- WSSe, Sb substituting for W (Sb_W) (next to 4 S and 2 Se) in a sheet, doped with 8.33% antimony: r2SCAN meta-GGA workfunction 5.21 eV
- TaPd2Zn, (110)-cut slab, ≈8 Å thick, Pd → Pt substitution at the outermost Pd sites: GGA-PBEsol workfunction 4.89 eV
- monoclinic Mg3La2Pd2 (100) surface (C2/m, no. 12), 4.8 Å thick layer: rev-vdW-DF2 workfunction 2.73 eV
- CoCuSn2 (P-6m2), (11-20) surface, 4.0 Å film: HSE12s workfunction 4.28 eV
- monoclinic Ag4ZnIn2 (100) surface (C2/m, no. 12), 5.8 Å thick layer: r2SCAN meta-GGA workfunction 4.12 eV
- monoclinic Fe2Pd3Ni (100) surface (C2/m, no. 12), 15.8 Å thick layer: BEEF-vdW workfunction 4.54 eV
- PdAuCuSn2, (11-20)-cut slab, slab thickness of about 9 Å, indexed in the ordered cell, Sn atoms nearest the surface replaced with In: GGA-PBEsol workfunction 4.54 eV
- tetragonal ScRuCoP2 (100) surface (I-4m2, no. 119), 5.7 Å thick layer: r2SCAN meta-GGA workfunction 4.46 eV
- Ti5ZnSb2 (I4/mcm), (101) surface, 6.9 Å film: r2SCAN meta-GGA workfunction 3.73 eV
- ZnMoN2 (P63/mmc), (11-20) surface, 7.2 Å film: GGA-PBEsol workfunction 3.93 eV
- tetragonal TiNb7 (100) surface (I4/mmm, no. 139), 9.2 Å thick layer: r2SCAN+SOC workfunction 4.59 eV
- tetragonal Sc4HfCu5 (110) surface (P4/mmm, no. 123), 9.0 Å thick layer: r2SCAN meta-GGA workfunction 3.68 eV
- Sc2Sb (P4/nmm), (101) surface, 14.7 Å film: SOGGA workfunction 2.68 eV
- orthorhombic NbV2W3Mo6 (010) surface (Cmmm, no. 65), 4.7 Å thick layer: r2SCAN+SOC workfunction 3.97 eV
- tetragonal La5SiTe4 (110) surface (I4/m, no. 87), 14.2 Å thick layer: HSE06 hybrid DFT workfunction 2.81 eV
- monoclinic HfTaNb2S8 (C2/m, no. 12), 2D form, layer count 2: r2SCAN meta-GGA workfunction 5.61 eV